Computed values

crystal; symmetry; case; theory; remark; result
chalcopyrite CuAlSe2; -; B substituting for Cu, 1 in 8; HSE06; doubtful; total spin magnetic moment of the cell 0.000 Bohr magnetons
Mg2CdZn2O5; I-4m2, No. 119; Li_Cd, site fraction 1/5; PBEsol+D3; doubtful; "total spin magnetic moment of the cell 0.489 Bohr magnetons; maximum site-projected spin moment 0.062 Bohr magnetons"
Mg2In3GaO8; R-3m, No. 166; Pb_In, site fraction 1/12; r2SCAN+rVV10; -; "total spin magnetic moment of the cell 0.926 Bohr magnetons; maximum site-projected spin moment 0.173 Bohr magnetons"
KInP; C2/m, No. 12; v_In^{0}, supercell of 36 atoms; r2SCAN; doubtful; "total spin magnetic moment of the cell 0.498 Bohr magnetons; maximum site-projected spin moment 0.135 Bohr magnetons"
cubic BaSnO3; Pm-3m; Fe substituting for Sn, 1 in 8; r2SCAN+rVV10; -; "total spin magnetic moment of the cell 4 Bohr magnetons; maximum site-projected spin moment 3.502 Bohr magnetons"
Zr3GeO8; I-42m, No. 121; Na_Zr (8-fold site), site fraction 1/6; r2SCAN+D3(BJ)-ATM; -; "total spin magnetic moment of the cell 3 Bohr magnetons; maximum site-projected spin moment 0.594 Bohr magnetons"
15R-SiC; R3m; Li substituting for Si (site 3 of 5), 1 in 35; PBEsol+SOC; -; "total spin magnetic moment of the cell 3 Bohr magnetons; maximum site-projected spin moment 0.261 Bohr magnetons; maximum absolute site-resolved orbital moment m_orb 0.000 Bohr magnetons"
LiSr3Be3B3O9F4; R3m; S substituting for F (3-fold site), 1 in 8; MS2; -; "total spin magnetic moment of the cell 1 Bohr magnetons; maximum site-projected spin moment 0.396 Bohr magnetons"
NaTl2AlF6; Fm-3m, No. 225; Zn_Tl, site fraction 1/8; r2SCAN+D3(BJ); -; "total spin magnetic moment of the cell 1 Bohr magnetons; maximum site-projected spin moment 0.330 Bohr magnetons"
Ag2CdSiSe4; I-42m, No. 121; Sb_Cd, site fraction 1/4; BEEF-vdW; doubtful; "total spin magnetic moment of the cell 0.273 Bohr magnetons; maximum site-projected spin moment 0.066 Bohr magnetons"
ScInN2; P-4m2; neutral Sc vacancy, 32-atom cell; OFR2; -; "total spin magnetic moment of the cell 3 Bohr magnetons; maximum site-projected spin moment 0.478 Bohr magnetons"
wolframite-type GaTaO4; P2/c; Li substituting for Ga, 1 in 4; PBEsol; -; "total spin magnetic moment of the cell 2 Bohr magnetons; maximum site-projected spin moment 0.207 Bohr magnetons"
hafnium(IV) oxide; Pbcn, No. 60; N_O, site fraction 1/16; r2SCAN+D3(BJ)-ATM; -; "total spin magnetic moment of the cell 1 Bohr magnetons; maximum site-projected spin moment 0.691 Bohr magnetons"
gallium(III) antimonide; -; Ag_Ga, 12.5% Ag substitution; LDA; -; "total spin magnetic moment of the cell 0.000 Bohr magnetons; maximum site-projected spin moment 0.000 Bohr magnetons"
Hf2ZrS2Se4; P3m1; neutral S vacancy (next to 3 Zr), 36-atom cell; r2SCAN+rVV10; doubtful: the moment doesn't fit the electron count, so bands are partly filled on this k-mesh; "total spin magnetic moment of the cell 1.798 Bohr magnetons; maximum site-projected spin moment 0.252 Bohr magnetons"
scheelite-type barium tungsten oxide; I4_1/a, No. 88; Gd_Ba, 25% Gd substitution; HSE12s; -; "total spin magnetic moment of the cell 6 Bohr magnetons; maximum site-projected spin moment 6.968 Bohr magnetons"
double perovskite strontium aluminum tantalate; Fm-3m, No. 225; Pd_Al, site fraction 1/4; r2SCAN; -; "total spin magnetic moment of the cell 0.925 Bohr magnetons; maximum site-projected spin moment 0.645 Bohr magnetons"
SrZnF4; C2/c; Lu substituting for Sr, 1 in 4; PBEsol; doubtful: the moment doesn't fit the electron count, so bands are partly filled on this k-mesh; "total spin magnetic moment of the cell 0.626 Bohr magnetons; maximum site-projected spin moment 0.209 Bohr magnetons"
defect antifluorite Li6CoO4; -; Mn_Li (site 2 of 2), 8.33% Mn substitution; PBEsol; -; "total spin magnetic moment of the cell 10 Bohr magnetons; maximum site-projected spin moment 3.453 Bohr magnetons"
copper(I) chromite; Cmcm, No. 63; Cd_Cu, site fraction 1/8; MS1; doubtful: the moment doesn't fit the electron count, so bands are partly filled on this k-mesh; "total spin magnetic moment of the cell 0.875 Bohr magnetons; maximum site-projected spin moment 2.777 Bohr magnetons"
MgZnS2; Pmn2_1, No. 31; Al_Zn, site fraction 1/16; DD-RSH-CAM; doubtful; total spin magnetic moment of the cell 1 Bohr magnetons
Cs2InCl5; P4/mmm; Te substituting for Cl (6-fold site), 1 in 20; AM05; -; "total spin magnetic moment of the cell 1 Bohr magnetons; maximum site-projected spin moment 0.419 Bohr magnetons"
TiSnS4; P3m1; neutral Sn vacancy (site 2 of 2), 36-atom cell; rev-vdW-DF2; doubtful: the moment doesn't fit the electron count, so bands are partly filled on this k-mesh; "total spin magnetic moment of the cell 0.750 Bohr magnetons; maximum site-projected spin moment 0.088 Bohr magnetons"
In2B5N7; Cm, No. 8; Si_B (site 4 of 5), site fraction 1/15; HSE06; doubtful; total spin magnetic moment of the cell 1 Bohr magnetons
BaV2F6; P-31m, No. 162; Va_V^{0}, supercell of 27 atoms; HSE06; not the ground state; "total spin magnetic moment of the cell 13 Bohr magnetons; maximum site-projected spin moment 2.401 Bohr magnetons"
K5H4F; Immm, No. 71; O_F, site fraction 1/5; vdW-DF-C09; -; "total spin magnetic moment of the cell 0.988 Bohr magnetons; maximum site-projected spin moment 0.738 Bohr magnetons"
indium monoantimonide; -; v_Sb^{0}, supercell of 32 atoms; B3LYP; doubtful; total spin magnetic moment of the cell 1 Bohr magnetons
Cr3Mn3O8; C2/m; W substituting for Cr (site 1 of 2), 1 in 6; LDA; not the ground state; "total spin magnetic moment of the cell 40.04 Bohr magnetons; maximum site-projected spin moment 4.207 Bohr magnetons"
La2SiO5; P21/c; Sr substituting for La (7-fold site), 1 in 8; AM05; -; "total spin magnetic moment of the cell 1 Bohr magnetons; maximum site-projected spin moment 0.560 Bohr magnetons"
BaAg2TiF8; P2/m, No. 10; v_F^{0} (1-fold site), supercell of 36 atoms; WC; doubtful: the moment doesn't fit the electron count, so bands are partly filled on this k-mesh; "total spin magnetic moment of the cell 0.890 Bohr magnetons; maximum site-projected spin moment 0.617 Bohr magnetons"
silicon(IV) oxide; P6_322, No. 182; Re_Si, 25% Re substitution; LAK; -; total spin magnetic moment of the cell 1 Bohr magnetons
aluminium orthovanadate; F-43m, No. 216; P_O, site fraction 1/16; LDA; -; "total spin magnetic moment of the cell 1 Bohr magnetons; maximum site-projected spin moment 0.865 Bohr magnetons"